Computed values

With PBEsol, we obtain for a cadmium dopant on an aluminum site (next to 10 Al and 2 Ni) in NiAl3 (Cmmm) (1 out of 24) a unit-cell parameter a of 5.218 angstrom, a cell length b of 7.540 angstrom, a lattice parameter c of 2.861 angstrom, a mean dopant-site bond length (CN = 12) of 2.768 angstrom and a volume change per atom of 1.325 %.
Measurements on CaMg2 (P63/mmc) find a = 6.22, c = 10.1 Å (MgZn2 type (C14)). Calculations on C14 CaMg2 with r2SCAN yield a unit-cell parameter a of 6.274 angstrom and a lattice parameter c of 9.952 angstrom.
Calculations on Sc3GaN4 (R-3m) with PBE yield a unit-cell parameter a of 3.170 angstrom and a lattice parameter c of 30.59 angstrom.
Calculations on a thin (100)-oriented layer of TaWGe2Si2 (≈8-Å-thick layer, indices in the ordered crystal's lattice basis) with PBE yield a unit-cell parameter a of 3.319 angstrom, a cell length b of 6.630 angstrom, a mean NN distance of 2.609 angstrom and a thickness between the outermost atoms of 6.951 angstrom.
Calculations on Si6C5Ge (Pmm2) with r2SCAN yield a unit-cell parameter a of 3.123 angstrom, a cell length b of 9.830 angstrom and a lattice parameter c of 4.544 angstrom.
With PBE+D3(BJ), we obtain for HfZrSe2Te2 (Pm) a unit-cell parameter a of 6.362 angstrom, a cell length b of 3.799 angstrom, a lattice parameter c of 6.578 angstrom, a theoretical density of 7.133 g/cm3, a mean NN distance of 2.734 angstrom and a conventional-cell β of 90.02 degrees.
With r2SCAN, we obtain for In2GaAl3P3As3 (Cm) a unit-cell parameter a of 7.000 angstrom, a cell length b of 12.13 angstrom, a lattice parameter c of 6.980 angstrom, a theoretical density of 4.149 g/cm3, a mean NN distance of 2.417 angstrom and a conventional-cell β of 109.5 degrees.
With r2SCAN, we obtain for NaSi2N3 (Cm) a unit-cell parameter a of 5.484 angstrom, a cell length b of 9.454 angstrom and a lattice parameter c of 4.872 angstrom.
Calculations on zinc-blende SiGe with r2SCAN yield a unit-cell parameter a of 5.544 angstrom, a theoretical density of 3.926 g/cm3, a mean NN distance of 2.401 angstrom and an average distance d_avg from Ge to the 4 nearest atoms of 2.401 angstrom.
With r2SCAN, we obtain for Ge substituting for Al (site 3 of 4) in kyanite (Al2SiO5) (P-1) (1 in 8) a unit-cell parameter a of 5.643 angstrom, a cell length b of 7.188 angstrom, a lattice parameter c of 7.932 angstrom, a mean dopant-site bond length (CN = 6) of 2.047 angstrom and a volume change per atom of 3.228 %.
In experiments on LaNbO4 (monoclinic, C2/c), the density is 5.906 g/cm³ (powder, X-ray density, XRD unit cell). With r2SCAN, we obtain for scheelite LaNbO4 a unit-cell parameter a of 5.403 angstrom, a lattice parameter c of 11.61 angstrom, a theoretical density of 5.798 g/cm3, a mean NN distance of 1.974 angstrom and a minimum nearest-neighbour distance of 1.868 angstrom.
Calculations on a bismuth dopant on a tellurium site in Sn2S3Te (P3m1) (1 out of 4) with PBE+D3(BJ) yield a unit-cell parameter a of 3.733 angstrom, a lattice parameter c of 12.50 angstrom, a mean dopant-site bond length (CN = 3) of 2.968 angstrom and a volume change per atom of 1.926 %.